Within DFT-r2SCAN, Fe6Pd5Pt (Immm) is found to have a Fe–Pd nearest-neighbor distance of 2.66 Å and a Fe–Pt nearest-neighbor distance of 2.67 Å.

Os2PbO2Cl6 (Immm) was studied in r2SCAN+rVV10 shifted to the HSE06 gap, where its lowest photon energy with direct absorption coefficient α_dir ≥ 10 μm⁻¹ equals 1.98 eV and its η_max of an ideal 0.5 μm thick solar cell (direct transitions only) equals 23.3 %.

Within r2SCAN+U, CoCa2Si2O7 (P-42_1m) is found to have a bulk/shear modulus ratio of 2.83, a longitudinal elastic wave velocity (vl) of 6.54 km s⁻¹, a transverse speed of sound of 3.21 km s⁻¹, an average sound velocity of 3.60 km s⁻¹, a Debye temperature TD of 458 K and a minimum lattice thermal conductivity κ_min of 1.3 W m-1 K-1.

Within r2SCAN+U, TiCoFrOF5 (Imma) is found to have an effective hole mass parallel to b of 12 m_0.

Within r2SCAN shifted to the HSE06 gap, NpNi2Tl2S4 (C2/m) is found to have a refractive index at 589 nm in a direction 43° from the b axis of 3.46, a principal index of refraction at λ = 589 nm with vibration direction 47° from c of 3.49 and a refractive index n at 19° from [100] (λ = 589 nm) of 4.31.

Within DFT-HSE06, TiCu2SrS4 (I222) is found to have a computed bandgap of 1.29 eV.

Within DFT-r2SCAN, CuCaP2O7 (P-1) is found to have an electron band mass of 20.00 m_0.

CdAcSi (Imma) was studied in DFT-r2SCAN, where its bare plasma frequency ωpl equals 3.74 eV, its RMS Fermi velocity equals 5.25 ×10⁵ m/s, its ρ·λ equals 19.7 ×10⁻¹⁶ Ω m², its plasma frequency along the direction where it is lowest equals 2.79 eV, its ωp,max equals 4.81 eV and its ρλ along the most favorable axis equals 11.9 ×10⁻¹⁶ Ω m².

NpDy2Cs2S6 (C2/m) was studied in r2SCAN+rVV10, where its Cs 5p orbital occupancy per atom equals 6.0, its occupied Cs 5p band centre relative to the VBM equals -8.12 eV, its Dy 5d orbital occupancy per atom equals 1.8, its Np 6d orbital occupancy per atom equals 2.3, its Np 5f orbital occupancy per atom equals 3.9 and its occupied Np 5f band centre relative to the VBM equals -0.54 eV.

Ru2Ca3Ge4 (C2/m) was studied in DFT-r2SCAN, where its Ru–Ge nearest-neighbor distance equals 2.40 Å and its Ca–Ge nearest-neighbor distance equals 3.04 Å.

Within DFT-HSE06, ammonium fluoride (P-43m) is found to have a computed smallest direct band-gap energy Eg,dir of 8.93 eV and a computed band gap with SOC of 8.91 eV.

Within DFT-r2SCAN, Pt2Ru (Immm) is found to have a magnetic moment on the ruthenium atom of 1.07 μ_B and a magnetic moment on the platinum atom of 0.19 μ_B.